Calculated properties

Calculations on the intermediate in the aqueous cleavage of the Si-O bond of Si(CH3)3-OSiH3 (a cluster model of a low-k organosilicate) by water (helped by H2SO4) (3 further explicit waters, etchant at 1 mol/L, its parts already together, associative path; at this point: adduct) with B3LYP-D4/C-PCM yield a Si–O_LG distance (LG: leaving group) of 2.081 Å. With B3LYP-D4/C-PCM, we obtain for the first transition state in the aqueous cleavage of the Si-O bond of Si(OSiH3)2(OH)-OSiH3 (a cluster model of SiO2) by HF with acetic acid (3 further explicit waters, etchant at 1 mol/L, its parts already together, associative path; at this point: Si-F forms and H transfer) a Si–O_LG distance (LG: leaving group) of 1.682 Å, an abs(ν_imag) of 130 1/cm, an interatomic distance r(Si-F) for the developing bond of 2.223 Å and an angle between the forming bond and the leaving-group bond of 179 degrees. Calculations on TS1 for Si-O cleavage of Si(OH)F2-OSiH3 (SiO2 cluster model) by aqueous F⁻ (2 further explicit waters, etchant at 1 mol/L, associative path; at this point: Si-F forms) with B3LYP-D4/C-PCM yield a Si–O_LG distance (LG: leaving group) of 1.606 Å, an abs(ν_imag) of 83 1/cm, an interatomic distance r(Si-F) for the developing bond of 2.512 Å and an angle between the forming bond and the leaving-group bond of 80 degrees. With B3LYP-D4/C-PCM, we obtain for the first transition state in the aqueous cleavage of the Si-O bond of Si(OH)3-OH by two HF (3 further explicit waters, etchant at 1 mol/L, its parts already together, associative path; at this point: Si-F forms and H transfer) a Si–O_LG distance (LG: leaving group) of 1.645 Å, an abs(ν_imag) of 156 1/cm, an interatomic distance r(Si-F) for the developing bond of 2.153 Å and an angle between the forming bond and the leaving-group bond of 83 degrees. With B3LYP-D4/C-PCM, we obtain for the first transition state in the aqueous cleavage of the Si-O bond of SiF3-OB(OH)3⁻ (a cluster model of borosilicate glass) by HF with H3O⁺ (3 further explicit waters, etchant at 1 mol/L, its parts already together, associative path; at this point: Si-F forms and H transfer) a Si–O_LG distance (LG: leaving group) of 1.578 Å, an abs(ν_imag) of 110 1/cm, an interatomic distance r(Si-F) for the developing bond of 2.427 Å and an angle between the forming bond and the leaving-group bond of 83 degrees. Calculations on the second intermediate in the aqueous cleavage of the Si-O bond of Si(OH)F2-OSiH3 (a cluster model of SiO2) by H3PO4 (3 further explicit waters, etchant at 1 mol/L, associative path; at this point: adduct) with B3LYP-D4/C-PCM yield a Si–O_LG distance (LG: leaving group) of 1.917 Å. With B3LYP-D4/C-PCM, we obtain for the second transition state in the aqueous cleavage of the Si-O bond of Si(OSiH3)2(CH3)-OSiH3 (a cluster model of a low-k organosilicate) by water (3 further explicit waters, in pure water, associative path; at this point: H transfer) a Si–O_LG distance (LG: leaving group) of 1.801 Å and an abs(ν_imag) of 505 1/cm. Calculations on the second intermediate in the aqueous cleavage of the Si-O bond of SiF2-O in the ring SiF2O(SiH2O) (a cluster model of strained SiO2) by HF2⁻ (3 further explicit waters, etchant at 1 mol/L, associative path; at this point: adduct) with B3LYP-D4/C-PCM yield a Si–O_LG distance (LG: leaving group) of 1.968 Å. With B3LYP-D4/C-PCM, we obtain for the transition state in the aqueous cleavage of the Si-O bond of Si(CH3)3-OSiH3 (a cluster model of a low-k organosilicate) by water (helped by acetic acid) (3 further explicit waters, etchant at 1 mol/L, direct path with no adduct; at this point: Si-O forms, Si-O breaks and H transfer) a Si–O_LG distance (LG: leaving group) of 2.082 Å, an abs(ν_imag) of 90 1/cm, an interatomic distance r(Si-O) for the developing bond of 1.967 Å and an angle between the forming bond and the leaving-group bond of 177 degrees. Calculations on the intermediate in the aqueous cleavage of the Si-O bond of SiH(OH)2-OSiH3 (a cluster model of hydrogen silsesquioxane) by OH⁻ (3 further explicit waters, etchant at 1 mol/L, associative path; at this point: adduct) with B3LYP-D4/C-PCM yield a Si–O_LG distance (LG: leaving group) of 1.778 Å. With B3LYP-D4/C-PCM, we obtain for the third transition state in the aqueous cleavage of the Si-O bond of Si(OH)3-OAl(OH)2(H2O) (a cluster model of a silicate of Al) by water (helped by H3PO4) (3 further explicit waters, etchant at 1 mol/L, associative path; at this point: H transfer) a Si–O_LG distance (LG: leaving group) of 1.903 Å and an abs(ν_imag) of 265 1/cm. With B3LYP-D4/C-PCM, we obtain for the second intermediate in the aqueous cleavage of the Si-O bond of Si(OSiH3)2Cl-OSiH3 (a cluster model of SiO2) by HF with H3O⁺ (3 further explicit waters, etchant at 1 mol/L, its parts already together, associative path; at this point: adduct) a Si–O_LG distance (LG: leaving group) of 1.851 Å, a length of the new Si-F bond of 1.619 Å and an entering group–reaction centre–leaving group bond angle of 88 degrees.